With DFT-LDA, we obtain for a sheet of LiVI4 (remark: not the ground state) a total magnetic moment per atom of 0.00 μ_B/atom.
Calculations on Cu3Co2Ni (space group P-3m1) with r2SCAN meta-GGA yield a total magnetic moment per atom of 0.66 μ_B/atom.
Calculations on Pb2FeNbO6 (space group P4/mmm) with DFT-LDA yield a total magnetic moment per atom of 0.32 μ_B/atom.
Calculations on a free-standing 2D crystal of titanium trichloride (in the AlCl3 lattice) with GGA-PBE yield a total magnetic moment per atom of 0.25 μ_B/atom.
Calculations on Fe2Co4InSi (space group R-3m) with GGA-PBEsol yield a total magnetic moment per atom of 1.29 μ_B/atom.
Calculations on BiMn2ScO6 (space group R3) (-0.8% (0001) biaxial strain) with LDA+U yield a total magnetic moment per atom of 0.80 μ_B/atom.
Calculations on CoCu2 (space group I4/mmm) (+1% (110) biaxial strain) with vdW-DF-cx yield a total magnetic moment per atom of 0.52 μ_B/atom.
Calculations on cesium cobalt trichloride (space group P63/mmc) (ferromagnetic (0001) planes stacked antiferromagnetically) with r²SCAN+rVV10 yield a total magnetic moment per atom of 0.00 μ_B/atom.
Calculations on manganese telluride (space group Fm-3m) (+1.5% equibiaxial strain in (111), other strain components zero) with HSE06 hybrid DFT (remark: not the ground state; doubtful: the k-mesh, or the interpolation on it, may be too coarse) yield a total magnetic moment per atom of 2.48 μ_B/atom.
With GGA-PBE, we obtain for rock salt manganese(II) oxide (remark: not the ground state) a total magnetic moment per atom of 2.28 μ_B/atom.
With WC, we obtain for FeCoB (space group Amm2) a total magnetic moment per atom of 0.94 μ_B/atom.
With GGA-PBE, we obtain for RuRhCo8 (space group P3m1) (-2% uniaxial strain along [11-20]) a total magnetic moment per atom of 1.29 μ_B/atom.